DFT results

compound & symmetry & system & method & remark & result \\
\hline
gaseous AlH2(SH)⁺ & - & doublet, cation of: dihydrido(sulfanyl)aluminium & ωB97X-D3(BJ) & - & distance from the aluminum centre to a ligand hydrogen atom 1.555 Å; d(Al–S) 2.393 Å; hydrogen–aluminum–hydrogen angle 146 °; angle H-Al-S 107 ° \\
m-HfO₂ & - & interstitial Au atom (Auᵢ) & r2SCAN with HSE06 band edges & a lower state may be missing; spin-orbit coupling matters here, and is left out; less sure for a partly filled d or f shell; the carriers may be the host's own; an unsure finite-size correction; a charge may not be stable; the host's gap may be too narrow & (2+/3+) level relative to the valence band maximum 2.07 eV; (2+/3+) level's depth below the conduction band minimum 3.61 eV \\
HI adsorbed on the Al/Sc-terminated Al₃Sc(111) surface & - & - & RPBE//rev-vdW-DF2 & the same calculation in rev-vdW-DF2 missed its lab check & adsorption energy ΔE_ads (exothermic negative) -0.10 eV \\
amorphous indium gallium zinc oxide with an atomic ratio of In:Ga:Zn = 2:1:2 & - & O atom (bonded to 2 In and 2 Zn; 3.01 Å from the defect) at an O vacancy holding one H (charge -1; as H on metal; the missing O was bonded to 1 In, 1 Ga and 1 Zn; nearest metals Ga at 1.8 Å, Zn at 2.0 Å, In at 2.5 Å, Zn at 3.0 Å and Zn at 3.3 Å) & LAK on r2SCAN geometries & such values missed their lab check; a learned potential made the glass; it may ionize in a larger cell; metals trap two of the electrons, and in HSE06 such forms are almost never as stable as charge +1; includes a lasting rearrangement of the glass; the sign means little, as η is near 1 & C_Q (e²qQ/h) of ¹⁷O -1.44 MHz \\
diamond cubic Si & - & Pt on a lattice site (Pt_Si), charge -1, spin 1/2, about C1 symmetry, nucleus: Si with 4 Si at 2.35 to 2.38 Å, 3.76 Å from the atom with the most spin & PBEsol on HSE06 geometries & not the lowest state that a search found; the ground state is unsure & net unpaired spin inside the atomic Voronoi polyhedron 0.022 electrons \\
amorphous WO₃, OH coverage 4.1 nm⁻² (native WOx model) & - & bis(ethylcyclopentadienyl)ruthenium adsorbed on a full inhibitor layer of (dimethylamino)trimethylsilane (bound by SiMe3(NMe2) + H* → SiC3H9* + C2H7N; 2.7 per nm²), less one molecule per cell,, 1.46 nm² cell & transition-state theory on rev-vdW-DF2//r2SCAN+rVV10 & not checked against measurements; one patch of a glass that a learned potential made; with estimated vibrations & Arrhenius activation energy Ea,des for desorption of the intact molecule, T = 250 °C 0.69 eV; common logarithm of k_des in s⁻¹ for the molecularly adsorbed species leaving intact at 150 °C 10.1; common logarithm of k_des in s⁻¹ for the molecularly adsorbed species leaving intact at 250 °C 11.6; common logarithm of k_des in s⁻¹ for the molecularly adsorbed species leaving intact at 350 °C 12.7 \\
Bi-doped 3C-SiC (F-43m, 4.5×10²⁰ cm⁻³, 0.926% of C sites substituted) & - & periodic array of neutral dopants, at the undoped r2SCAN lattice, no spin-orbit coupling & TASK on r2SCAN geometries & the same calculation in HSE06 missed its lab check; the mass is rough, as the band is strongly mixed & m*e,opt 0.305 m_e; intraband plasma frequency 1.42 eV \\
alpha-quartz SiO2 & P3221 & Au on Si's site, charge -3 & r²SCAN & such values missed their lab check & initial-state O 1s BE shift vs. pristine bulk (one atom, 3.3 Å from defect center) -2.47 eV; initial-state O 1s BE shift vs. pristine bulk (one atom, 3.4 Å from defect center) -2.51 eV; initial-state O 1s BE shift vs. pristine bulk (one atom, 3.7 Å from defect center) -2.51 eV \\
gas-phase reaction e + GaH₂(NH₂) → NH₂⁺ + GaH₂ + 2e & - & - & r2SCAN-D4//ωB97X-D3(BJ) & not checked against measurements & thermochemical threshold at 0 K 14.88 eV \\
Cu & Fm3̄m, cubic & O–vacancy complex, O next to 4 Cu, including the vacancy's formation, O taken from O2 gas & PBEsol on rescaled r2SCAN geometries & not checked against measurements & E_sol (no ZPE) 0.50 eV; ZPE-corrected solution energy (ZPE from r2SCAN) 0.50 eV \\
HfF₄(100) & - & reaction Hf* + 4 F* + TMEDA(g) → Hf vacancy + HfF4(TMEDA)(g) (TMEDA = tetramethylethylenediamine) at a top Hf atom (originally bonded to 6 F), 1.52 nm² cell & RPBE//r2SCAN+rVV10 & not checked against measurements & overall ΔE per removed atom -0.19 eV \\
Rh & Fm3̄m, cubic & P–vacancy complex, P next to 12 Rh & r²SCAN & - & P Bader charge -0.10 e; volume of the P atom's Bader basin 13.2 Å^3 \\